Calculated properties

Within transition-state theory on HSE06-D3(BJ)//r²SCAN+rVV10, the reaction O-Hf(NEtMe)3* + O3 → O-Hf(NEtMe)2(NMeCHMe-OOOH)* (oxidant's insertion; following O-H* + Hf(NEtMe)4 → O-Hf(NEtMe)3* + HNEtMe; the grafted Hf is bonded to one O and one OH of the surface) on α-cristobalite SiO2(101) with 4.9 Q3 silanols (single Si-OH) per nm² (in-plane supercell area 1.63 nm²) (remark: not checked against measurements; a higher saddle may lie on the way; a spin crossing wasn't calculated; an electron probably moves on adsorption; its electronic state is in doubt; one determinant describes ozone poorly; the surface has already gained unpaired spins) is found to have a log10 of the rate constant in s⁻¹ from the adsorbed state at 100 °C of 8.0, a log10 of the rate constant in s⁻¹ from the adsorbed state at 200 °C of 9.1, a log10 of the rate constant in s⁻¹ from the adsorbed state at 300 °C of 9.8 and a log10 of the rate constant in s⁻¹ from the adsorbed state at 400 °C of 10.4. Within harmonic transition-state theory on rev-vdW-DF2, SiHI_ads → SiH_ads + I_ads on silicon-terminated TaSi2(10-12) (remark: this method missed its lab check on barriers) is found to have a log10 k_fwd (s⁻¹) at 200 °C of 7.1, a log10 k_fwd (s⁻¹) at 300 °C of 8.1 and a log10 k_fwd (s⁻¹) at 400 °C of 8.8. Within PBEsol (partly with r²SCAN force constants) + 3- and 4-phonon and isotope scattering, baddeleyite-type HfO2 (remark: not checked against measurements; the host's anharmonic force constants fit less well than usual) is found to have an average phonon scattering rate at 1.5 THz and 300 K of 40 ns⁻¹, an average phonon scattering rate at 2 THz and 300 K of 60 ns⁻¹, an average phonon scattering rate at 3 THz and 300 K of 120 ns⁻¹, an average phonon scattering rate at 4 THz and 300 K of 180 ns⁻¹, an average phonon scattering rate at 6 THz and 300 K of 320 ns⁻¹ and an average phonon scattering rate at 8 THz and 300 K of 670 ns⁻¹. polar orthorhombic (Pca21) ZrO2 with Ca on 3.12% of the cation sites and compensating vacancies on 1.56% of the O sites ((111) film at 0% biaxial strain, one quasi-random Zr31CaO63 cell, single domain, axis 1 the long one and 3 along the polarization as counted from fluorite) was studied in r2SCAN (remark: not checked against measurements), where its e33 piezoelectric coefficient equals -1.29 C/m², its e31 piezoelectric coefficient equals -1.60 C/m², its e32 piezoelectric coefficient equals -1.82 C/m², its e15 piezoelectric coefficient equals -0.26 C/m² and its e24 piezoelectric coefficient equals 0.69 C/m².